According to HSE06-D3(BJ)//r2SCAN+rVV10, the ligand transfer F* + Zn(CH3)2 → CH3* + ZnF(CH3), which hands CH3 to a top In atom (originally bonded to 3 O and 3 F) on F-terminated bixbyite In2O3(111) (3.4 F nm⁻²) (1.78 nm² cell) (remark: r2SCAN+rVV10 missed its lab check on barriers; a higher saddle may lie on the way; the barrier may be largely the molecule's release from another site) has an ETS − E_separated reactants of 0.21 eV and a transition-state energy relative to the adsorbed products of 0.92 eV. At the PBE0-D3(BJ) on r2SCAN+rVV10 geometries level, the reaction Si-O + NH3 → Si-NH2 + H-O of one molecule with one Si-O bond in a-HfSiO4 (at one 1.6 Å bond picked for a low transition state, with the attacked Si bonded to 4 O, and the leaving O to 2 Si at an angle of 130° to the bond) (remark: barely checked against measurements; a learned potential made the glass; probably about 0.2 eV too low, to judge by coupled cluster on molecules; the search is unsure in glasses with a metal; the attacked bond doesn't fully break) shows a ΔE‡ (relative to the separated gas molecule and glass) of 0.20 eV. At the rev-vdW-DF2 on r2SCAN+rVV10 geometries level, the reaction B-N + CH3OH → B-OCH3 + H-N of one molecule with one B-N bond in amorphous SiBCN with 8% H (modelled as Si28B24N54C8H10) (at one 1.44 Å bond picked as typical, with the attacked B bonded to 2 N and 1 C, and the leaving N to 2 B and 1 Si at angles of 117° and 121° to the bond) (remark: barely checked against measurements; the glass is a bond-switching model; this glass's gap and easiest reactions may be those of defects; probably about 0.2 eV too low, to judge by coupled cluster on molecules; the attacked bond doesn't fully break; counted from a lower form of the glass) shows a ΔE‡ (relative to the separated gas molecule and glass) of 1.31 eV. At the r2SCAN on r2SCAN+rVV10 geometries level, the reaction W-O + HCl → W-Cl + H-O of one molecule with one W-O bond in a-WO3 (lowest found in a search over such bonds) (remark: barely checked against measurements; a learned potential made the glass; its cells are open ones, with large voids; probably about 0.2 eV too low, to judge by coupled cluster on molecules; the search is unsure in glasses with a metal; the molecule may have easier ways to react; the attacked bond doesn't fully break) shows a ΔE‡ (relative to the separated gas molecule and glass) of 0.02 eV. According to RPBE//r2SCAN+rVV10, the reaction P(SiH3)3(g) → P(SiH3)2* + SiH3* (dissociative adsorption; P(SiH3)2 goes to the Si adatom and SiH3 to the Si rest atom) at an adatom and the nearest rest atom (bare Si and bare Si) on clean adatom-covered Si(111)-(2×2) surface (1.54 nm² cell) (remark: r2SCAN+rVV10 missed its lab check on barriers; a spin crossing wasn't calculated) has an ETS − E(separated reactants) of -0.01 eV and a reverse barrier height Eb,rev of 1.44 eV. According to r2SCAN+rVV10, the reaction Si-O + H2S → Si-SH + H-O of one molecule with one Si-O bond in organosilicate glass (SiCOH) with CH3/Si = 1 (Si22C22O33H66 model) (lowest found in a search over such bonds) (remark: barely checked against measurements; the glass is a bond-switching model; probably about 0.2 eV too low, to judge by coupled cluster on molecules) has a ΔE‡ (relative to the separated gas molecule and glass) of 1.32 eV. According to rev-vdW-DF2 on r2SCAN+rVV10 geometries, the reaction Ge-Se + NH3 → Ge-NH2 + H-Se of one molecule with one Ge-Se bond in amorphous GeSe (at one 2.4 Å bond picked as typical, with the attacked Ge bonded to 2 Se and 2 Ge, and the leaving Se to 2 Ge at an angle of 96° to the bond) (remark: barely checked against measurements; a learned potential made the glass; probably about 0.2 eV too low, to judge by coupled cluster on molecules; the highest of 2 saddles; the attacked bond doesn't fully break) has a ΔE‡ (relative to the separated gas molecule and glass) of 1.56 eV. According to r2SCAN on r2SCAN+rVV10 geometries, the reaction Ge-O + HCl → Ge-Cl + H-O of one molecule with one Ge-O bond in amorphous GeO2 (mean over 3 typical bonds) (remark: barely checked against measurements; a learned potential made the glass; probably about 0.2 eV too low, to judge by coupled cluster on molecules; at some sites the attacked bond doesn't fully break; a higher saddle may lie on the way; at some sites a higher saddle may lie on the way) has a ΔE‡ (relative to the separated gas molecule and glass) of 0.90 eV and an E_act with respect to the molecule's most favorable state next to the bond of 0.98 eV. According to rev-vdW-DF2 on r2SCAN+rVV10 geometries, the reaction Zn-O + NH3 → Zn-NH2 + H-O of one molecule with one Zn-O bond in a-InGaZnO4 (at one 1.97 Å bond picked as typical, with the attacked Zn bonded to 5 O, and the leaving O to 1 Zn and 3 In at angles of 92°, 115° and 139° to the bond) (remark: barely checked against measurements; a learned potential made the glass; other bonds change too; probably about 0.2 eV too low, to judge by coupled cluster on molecules; the search is unsure in glasses with a metal; the attacked bond doesn't fully break) has a ΔE‡ (relative to the separated gas molecule and glass) of 1.97 eV. According to PBE0-D3(BJ) on r2SCAN+rVV10 geometries, the reaction Zr-O + H2 → Zr-H + H-O of one molecule with one Zr-O bond in amorphous Zr2Al2O7 (at one 2.21 Å bond picked as typical, with the attacked Zr bonded to 7 O, and the leaving O to 2 Al and 1 Zr at angles of 97° and 139° to the bond) (remark: barely checked against measurements; a learned potential made the glass; probably about 0.2 eV too low, to judge by coupled cluster on molecules; the search is unsure in glasses with a metal; the attacked bond doesn't fully break; a higher saddle may lie on the way) has a ΔE‡ (relative to the separated gas molecule and glass) of 2.23 eV. According to PBE0-D3(BJ) on r2SCAN+rVV10 geometries, the reaction Sr-O + H2 → Sr-H + H-O of one molecule with one Sr-O bond in a-SrTiO3 (at one 2.59 Å bond picked as typical, with the attacked Sr bonded to 7 O, and the leaving O to 1 Ti and 3 Sr at angles of 89°, 97° and 110° to the bond) (remark: barely checked against measurements; a learned potential made the glass; other bonds change too; probably about 0.2 eV too low, to judge by coupled cluster on molecules; the search is unsure in glasses with a metal; reducing the cations instead may be far more favourable; the attacked bond doesn't fully break) has a ΔE‡ (relative to the separated gas molecule and glass) of 1.26 eV and an E_act with respect to the molecule's most favorable state next to the bond of 0.87 eV. At the r2SCAN+rVV10 level, the reaction Si-O + CH3OH → Si-OCH3 + H-O of one molecule with one Si-O bond in borophosphosilicate glass with three B and two P to 14 Si (modelled as Si28B6P4O75) (mean over 3 typical bonds) (remark: barely checked against measurements; the glass is a bond-switching model; probably about 0.2 eV too low, to judge by coupled cluster on molecules; at some sites a higher saddle may lie on the way) shows a ΔE‡ (relative to the separated gas molecule and glass) of 1.64 eV and an E_act with respect to the molecule's most favorable state next to the bond of 1.58 eV. At the r2SCAN+rVV10 level, the reaction B-O + H2 → B-H + H-O of one molecule with one B-O bond in BSG dielectric containing four boron atoms per 15 silicon atoms (represented by Si30B8O72) (at one 1.36 Å bond picked as typical, with the attacked B bonded to 3 O, and the leaving O to 1 B and 1 Si at an angle of 149° to the bond) (remark: barely checked against measurements; the glass is a bond-switching model; probably about 0.2 eV too low, to judge by coupled cluster on molecules) shows a ΔE‡ (relative to the separated gas molecule and glass) of 2.03 eV and an E_act with respect to the molecule's most favorable state next to the bond of 2.12 eV. At the rev-vdW-DF2 on r2SCAN+rVV10 geometries level, the reaction Al-O + H2 → Al-H + H-O of one molecule with one Al-O bond in a-Al3O3N (at one 1.76 Å bond picked as typical, with the attacked Al bonded to 2 O and 2 N, and the leaving O to 3 Al at angles of 93° and 137° to the bond) (remark: barely checked against measurements; a learned potential made the glass; other bonds change too; probably about 0.2 eV too low, to judge by coupled cluster on molecules; the search is unsure in glasses with a metal; the attacked bond doesn't fully break) shows a ΔE‡ (relative to the separated gas molecule and glass) of 2.37 eV and an E_act with respect to the molecule's most favorable state next to the bond of 1.72 eV. According to r2SCAN on r2SCAN+rVV10 geometries, the reaction Si-CH3 + HBr → Si-Br + CH4 of one molecule with one Si-CH3 bond in porous low-k organosilicate glass (SiCOH) with two methyl groups per three Si atoms (simulated as Si27C18O45H54) (at one 1.84 Å bond picked as typical, with the attacked Si bonded to 3 O and 1 C, and the leaving C to 3 H and 1 Si at angles of 110°, 111° and 111° to the bond) (remark: barely checked against measurements; the glass is a bond-switching model; probably about 0.2 eV too low, to judge by coupled cluster on molecules) has a ΔE‡ (relative to the separated gas molecule and glass) of 1.67 eV and an E_act with respect to the molecule's most favorable state next to the bond of 1.89 eV. At the HSE06-D3(BJ)//r2SCAN+rVV10 level, the etch step (*N)3SiF + HCl(g) → (*N)2SiClF + *NH (HCl breaking the Si-N back bond) on β-Si3N4(10-10) with surface group densities of 4.5 nm⁻² for NH2 and 4.5 nm⁻² for NH (1.32 nm² cell) (remark: r2SCAN+rVV10 missed its lab check on barriers; a higher saddle may lie on the way) shows an energy of the transition state with respect to the infinitely separated reactants of 0.85 eV and a back-reaction barrier of 0.38 eV. At the rev-vdW-DF2 on r2SCAN+rVV10 geometries level, the reaction Si-C + HBr → Si-Br + H-C of one molecule with one Si-C bond in non-crystalline silicon oxycarbide containing 9 atom % C but no H (simulation cell Si42C10O64) (at one 1.88 Å bond picked for a low transition state, with the attacked Si bonded to 2 O and 2 C, and the leaving C to 4 Si at angles of 87°, 109° and 139° to the bond) (remark: barely checked against measurements; the glass is a bond-switching model; probably about 0.2 eV too low, to judge by coupled cluster on molecules) shows a ΔE‡ (relative to the separated gas molecule and glass) of 1.33 eV and an E_act with respect to the molecule's most favorable state next to the bond of 1.77 eV. At the r2SCAN on r2SCAN+rVV10 geometries level, the reaction Ge-S + NH3 → Ge-NH2 + H-S of one molecule with one Ge-S bond in a-GeS2 (at one 2.42 Å bond picked for a low product, with the attacked Ge bonded to 2 S, and the leaving S to 2 Ge at an angle of 89° to the bond) (remark: barely checked against measurements; a learned potential made the glass; probably about 0.2 eV too low, to judge by coupled cluster on molecules; the highest of 2 saddles; includes a lasting rearrangement of the glass) shows a ΔE‡ (relative to the separated gas molecule and glass) of 0.56 eV. According to r2SCAN on r2SCAN+rVV10 geometries, the reaction Si-O + CH3OH → Si-OCH3 + H-O of one molecule with one Si-O bond in a-SiOCN (11 at.% H, Si40O40N18C10H14 supercell) (at one 1.63 Å bond picked for a low transition state, with the attacked Si bonded to 4 O, and the leaving O to 2 Si at an angle of 144° to the bond) (remark: barely checked against measurements; the glass is a bond-switching model; probably about 0.2 eV too low, to judge by coupled cluster on molecules) has a ΔE‡ (relative to the separated gas molecule and glass) of 0.39 eV and an E_act with respect to the molecule's most favorable state next to the bond of 0.84 eV. At the r2SCAN+rVV10 level, the reaction Si-N + CH3OH → Si-OCH3 + H-N of one molecule with one Si-N bond in a-Si2N2O (at one 1.69 Å bond picked as typical, with the attacked Si bonded to 1 O and 3 N, and the leaving N to 3 Si at angles of 90° and 156° to the bond) (remark: barely checked against measurements; a learned potential made the glass; probably about 0.2 eV too low, to judge by coupled cluster on molecules; the attacked bond doesn't fully break) shows a ΔE‡ (relative to the separated gas molecule and glass) of 3.19 eV. According to ωB97M-V//r2SCAN+rVV10, the reaction O-H* + GaMe3 → O-GaMe2* + CH4 (first ligand exchange) on monoclinic HfO2(-111) with a hydroxylated surface: terminal OH 2.3 nm⁻², bridging OH 2.3 nm⁻², H2O 2.3 nm⁻² (1.31 nm² cell) (remark: r2SCAN+rVV10 missed its lab check on barriers) has an ETS − E(separated reactants) of -0.22 eV and an energy barrier of the reverse surface reaction, from adsorbed products of 2.14 eV. According to r2SCAN on r2SCAN+rVV10 geometries, the reaction Ti-O + NH3 → Ti-NH2 + H-O of one molecule with one Ti-O bond in a-TiSi2O6 (at one 1.79 Å bond picked as typical, with the attacked Ti bonded to 5 O, and the leaving O to 2 Ti at an angle of 120° to the bond) (remark: barely checked against measurements; a learned potential made the glass; probably about 0.2 eV too low, to judge by coupled cluster on molecules; the search is unsure in glasses with a metal; the attacked bond doesn't fully break; a higher saddle may lie on the way) has a ΔE‡ (relative to the separated gas molecule and glass) of 1.29 eV. At the PBE0-D3(BJ) on r2SCAN+rVV10 geometries level, the reaction Na-O + H2 → Na-H + H-O of one molecule with one Na-O bond in a-Na2Si2O5 (mean over 2 typical bonds) (remark: barely checked against measurements; a learned potential made the glass; probably about 0.2 eV too low, to judge by coupled cluster on molecules; the search is unsure in glasses with a metal; many such bonds gave no path; at some sites the attacked bond doesn't fully break; at some sites it includes a lasting rearrangement of the glass) shows a ΔE‡ (relative to the separated gas molecule and glass) of 1.65 eV. At the PBE0-D3(BJ) on r2SCAN+rVV10 geometries level, the reaction Si-Si + H2S → Si-SH + H-Si of one molecule with one Si-Si bond in hydrogenated a-Si containing 10 atomic percent hydrogen (represented by H12Si108) (at one 2.35 Å bond picked for a low transition state, with the attacked Si bonded to 4 Si, and the leaving Si to 4 Si at angles of 99°, 104° and 119° to the bond) (remark: barely checked against measurements; a learned potential made the glass; some cells of the glass have a lower form; probably about 0.2 eV too low, to judge by coupled cluster on molecules; the highest of 2 saddles) shows a ΔE‡ (relative to the separated gas molecule and glass) of 0.21 eV.